Simulation summary

formula	system	method	remark	reaction energy for the conversion step [eV]
a-SiO2 with 1.4 free OH/nm²	reaction Si* + NbCl5(g) → [1 Nb in Si's place, with 1 Cl adsorbed]* + SiCl4(g) at a top Si atom (originally bonded to 4 O), 1.45 nm² supercell	RPBE//r2SCAN+rVV10	not checked against measurements; a state may be metastable; one patch of a glass that a learned potential made; the site is in a strained three-membered ring; the surface is metastable, as it has a lower form	0.11
clean MgO(100)	reaction Mg* + Zn(CH3)2(g) → [1 Zn in Mg's place]* + Mg(CH3)2(g) at a top Mg atom (originally bonded to 5 O), 1.41 nm² supercell	RPBE//r2SCAN+rVV10	not checked against measurements	3.02
bare bixbyite Sc2O3(111)	reaction Sc* + TiF4(g) → [1 Ti in Sc's place, with 1 F adsorbed]* + ScF3(g) at a top Sc atom (originally bonded to 5 O), 1.67 nm² cell	rev-vdW-DF2//r2SCAN+rVV10	not checked against measurements	-0.08
clean Cu2O(111)	reaction Cu* + MoF6(g) → [1 Mo in Cu's place, with 5 F adsorbed]* + CuF(g) at a top Cu atom (originally bonded to 1 O), 1.24 nm² supercell	r2SCAN+rVV10	not checked against measurements; another spin state is close in energy; its electronic state is in doubt; the new atom lies far from the old one's site	1.19